When the point defect P<sub>Te</sub> (site 3 of 4) in GeBi<sub>4</sub>Te<sub>7</sub> (space group P-3m1) (sublattice concentration 1/21) is calculated with r2SCAN+rVV10, the lattice constant a is 4.332 Å, the lattice constant c is 24.04 Å, the mean distance from the doped site to its 3 nearest neighbours is 2.722 Å and the change in volume per atom is -2.241 %.

We ran r²SCAN on Cr substituting for Mo in Mo2Si (space group I4/mcm) (1 in 16) and found that its lattice constant a is 5.910 Å, its lattice constant c is 4.906 Å, its mean distance from the doped site to its 15 nearest neighbours is 2.882 Å and its change in volume per atom is -1.023 %.

When the point defect Ag<sub>Al</sub> in Cr3Si-type AlNb<sub>3</sub> (sublattice concentration 1/8) is calculated with r²SCAN, the lattice constant a is 5.190 Å, the mean distance from the doped site to its 12 nearest neighbours is 2.945 Å and the change in volume per atom is 0.409 %.

We ran r²SCAN on Al<sub>2</sub>Pt<sub>3</sub>Nb (space group P4/mmm) and found that its lattice constant a is 2.829 Å, its lattice constant c is 11.19 Å, its density is 13.58 g/cm³, its mean distance to the nearest neighbour is 2.676 Å and its shortest distance between two atoms is 2.635 Å.

When RhWV<sub>2</sub> (space group P4/mmm) is calculated with r²SCAN, the lattice constant a is 3.043 Å, the lattice constant c is 6.056 Å, the density is 11.51 g/cm³, the mean distance to the nearest neighbour is 2.620 Å and the shortest distance between two atoms is 2.609 Å.

We ran r²SCAN on Sn<sub>5</sub>Ge<sub>2</sub>Si<sub>3</sub> (space group Imm2) and found that its lattice constant a is 4.253 Å, its lattice constant b is 4.276 Å and its lattice constant c is 30.47 Å.

We ran GGA-PBEsol on the point defect Cu<sub>Mn</sub> in PtMn<sub>2</sub>Cr (space group P4/mmm) (25% Cu-doped) (remark: doubtful) and found that its lattice constant a is 3.760 Å, its lattice constant c is 3.614 Å, its mean distance from the doped site to its 12 nearest neighbours is 2.625 Å and its change in volume per atom is 3.596 %.

When the point defect Ag<sub>Mg</sub> in InRh<sub>2</sub>Mg (space group Fm-3m) (25% Ag-doped) is calculated with r²SCAN, the lattice constant a is 6.311 Å, the mean distance from the doped site to its 8 nearest neighbours is 2.752 Å and the change in volume per atom is 0.670 %.

When SnAg<sub>3</sub> (space group I4/mmm) is calculated with r²SCAN, the lattice constant a is 4.238 Å and the lattice constant c is 8.403 Å.

When Pd<sub>5</sub>Mo (space group P-62m) is calculated with r²SCAN, the lattice constant a is 4.807 Å, the lattice constant c is 4.467 Å, the density is 11.67 g/cm³, the mean distance to the nearest neighbour is 2.739 Å and the shortest distance between two atoms is 2.728 Å.

When the point defect Y<sub>Sc</sub> in NaCl-type ScS (sublattice concentration 1/27) is calculated with r²SCAN, the lattice constant a is 5.222 Å, the mean distance from the doped site to its 6 nearest neighbours is 2.687 Å and the change in volume per atom is 0.759 %.

We ran r²SCAN on the point defect Pb<sub>In</sub> (site 4 of 5) in GaIn<sub>5</sub>Te<sub>4</sub>Se<sub>2</sub> (space group P3m1) (sublattice concentration 1/15) and found that its lattice constant a is 4.298 Å, its lattice constant c is 21.07 Å, its mean distance from the doped site to its 6 nearest neighbours is 3.173 Å and its change in volume per atom is 0.755 %.

When the point defect Au<sub>Mg</sub> in InAgMg<sub>2</sub>Se<sub>4</sub> (space group I-42m) (6.25% Au-doped) is calculated with r²SCAN, the lattice constant a is 6.093 Å, the lattice constant c is 11.69 Å, the mean distance from the doped site to its 4 nearest neighbours is 2.593 Å and the change in volume per atom is -0.094 %.

When the point defect P<sub>S</sub> (next to 1 Cd and 3 Mg) in Cd<sub>3</sub>Mg<sub>2</sub>S<sub>3</sub>Se<sub>2</sub> (space group Cm) (sublattice concentration 1/9) is calculated with r²SCAN, the lattice constant a is 7.252 Å, the lattice constant b is 4.187 Å, the lattice constant c is 17.21 Å, the mean distance from the doped site to its 4 nearest neighbours is 2.576 Å and the change in volume per atom is 0.475 %.

When vanadium incorporated on the Si sublattice in CdSiSb<sub>2</sub> (space group I-42d) (sublattice concentration 1/8) is calculated with r²SCAN, the lattice constant a is 6.383 Å, the lattice constant c is 11.97 Å, the mean distance from the doped site to its 4 nearest neighbours is 2.623 Å and the change in volume per atom is 0.434 %.

When Al substituting for Co in FeCo2InN (space group P2/m) (1 in 12) is calculated with r²SCAN, the lattice constant a is 3.862 Å, the lattice constant b is 3.849 Å, the lattice constant c is 3.882 Å, the mean distance from the doped site to its 2 nearest neighbours is 1.942 Å and the change in volume per atom is 1.065 %.

When the point defect S<sub>O</sub> in Sn<sub>2</sub>RbCsO<sub>3</sub> (space group R-3m) (sublattice concentration 1/12) is calculated with r²SCAN, the lattice constant a is 6.239 Å, the lattice constant c is 16.31 Å, the mean distance from the doped site to its 2 nearest neighbours is 2.516 Å and the change in volume per atom is 5.038 %.

We ran GGA-PBEsol on a (001) slab of NbGe (thickness t ≈ 10 Å) and found that its lattice constant a is 5.100 Å, its lattice constant b is 5.100 Å, its mean distance to the nearest neighbour is 2.632 Å and its height between the outermost atoms is 8.472 Å.

When Sb substituting for Te (site 1 of 2) in a sheet of Te2As2S (1 in 12) is calculated with GGA-PBEsol, the lattice constant a is 5.672 Å, the lattice constant b is 6.768 Å, the height between the outermost atoms is 5.853 Å, the mean distance from the doped site to its 2 nearest neighbours is 2.744 Å and the change in area per atom is -1.545 %.

When Cu substituting for Ga in LaAu5Ga2Sn (space group P4/mmm) (1 in 8) is calculated with r²SCAN, the lattice constant a is 4.546 Å, the lattice constant c is 8.744 Å, the mean distance from the doped site to its 5 nearest neighbours is 2.532 Å and the change in volume per atom is -0.442 %.

We ran r²SCAN on Si substituting for Pt in B20 PtAl (space group P213) (3.12% Si) and found that its lattice constant a is 4.885 Å, its mean distance from the doped site to its 7 nearest neighbours is 2.731 Å and its change in volume per atom is 0.377 %.

We ran r²SCAN on Nb2Mo3 (space group P4/mmm) and found that its lattice constant a is 3.204 Å, its lattice constant c is 16.06 Å, its density is 9.541 g/cm³, its mean distance to the nearest neighbour is 2.768 Å and its shortest distance between two atoms is 2.744 Å.

We ran r2SCAN+D3(BJ) on Ti2Pt3S5Se5 (space group P3m1) and found that its lattice constant a is 3.573 Å and its lattice constant c is 27.67 Å.

When the point defect P<sub>S</sub> (site 1 of 8) in NbZrHf<sub>2</sub>S<sub>8</sub> (space group P3m1) (sublattice concentration 1/24) is calculated with r2SCAN+D3(BJ), the lattice constant a is 3.581 Å, the lattice constant c is 23.20 Å, the mean distance from the doped site to its 3 nearest neighbours is 2.562 Å and the change in volume per atom is -0.960 %.

We ran r²SCAN on the point defect Al<sub>Pt</sub> (site 2 of 2) in Cu<sub>7</sub>Pt<sub>4</sub>Rh (space group P-3m1) (25% Al-doped) and found that its lattice constant a is 2.687 Å, its lattice constant c is 25.16 Å, its mean distance from the doped site to its 12 nearest neighbours is 2.626 Å and its change in volume per atom is -0.611 %.

We ran r²SCAN on GaNiMgSr (space group R3m) and found that its lattice constant a is 4.278 Å, its lattice constant c is 17.62 Å, its density is 4.286 g/cm³, its mean distance to the nearest neighbour is 2.722 Å and its shortest distance between two atoms is 2.472 Å.

We ran r²SCAN on Ni<sub>3</sub>Pt<sub>2</sub>Fe<sub>3</sub> (space group P4mm) and found that its lattice constant a is 3.653 Å and its lattice constant c is 7.469 Å.

We ran r²SCAN on Mg4RhPd2Au (space group R-3m) and found that its lattice constant a is 4.469 Å and its lattice constant c is 21.92 Å.

When SnAg<sub>2</sub>Sc<sub>2</sub>S<sub>6</sub> (space group C2/m) is calculated with r²SCAN, the lattice constant a is 6.443 Å, the lattice constant b is 11.23 Å and the lattice constant c is 6.668 Å.

When GaIn<sub>5</sub>Y<sub>6</sub> (space group Cmmm) is calculated with r²SCAN, the lattice constant a is 5.275 Å, the lattice constant b is 15.82 Å, the lattice constant c is 7.437 Å, the density is 6.300 g/cm³, the mean distance to the nearest neighbour is 3.189 Å and the shortest distance between two atoms is 3.157 Å.

We ran r²SCAN on the point defect Cl<sub>Te</sub> in Sc<sub>7</sub>Te (space group Cmcm) (sublattice concentration 1/4) and found that its lattice constant a is 3.582 Å, its lattice constant b is 11.59 Å, its lattice constant c is 18.55 Å, its mean distance from the doped site to its 11 nearest neighbours is 3.105 Å and its change in volume per atom is -1.317 %.

When GaAgSc<sub>2</sub> (space group Fm-3m) is calculated with r²SCAN, the lattice constant a is 6.771 Å.